Task: estimate the transition-state theory on HSE06-D3(BJ)//r2SCAN+rVV10 result for the reaction O-H* + MoOCl4 → O-MoOCl3* + HCl at a full inhibitor layer of acetic acid (bound by AcOH + OH* → C2H3O2* + H2O; 3.4 per nm²) on a-SiO<sub>2</sub> with a surface OH coverage of 4.1 per nm² (1.45 nm² cell, gas at 10 Pa) (remark: not checked against measurements; an unconfirmed saddle; one patch of a glass that a learned potential made; the separated products may be too high; the slab has a lower form; with estimated vibrations).
Answer: log10(r<sub>net</sub> / s⁻¹) per site at 250 °C, competing reactions neglected -16.4, log10(r<sub>net</sub> / s⁻¹) per site at 400 °C, competing reactions neglected -13.0 and log10(r<sub>net</sub> / s⁻¹) per site at 550 °C, competing reactions neglected -10.8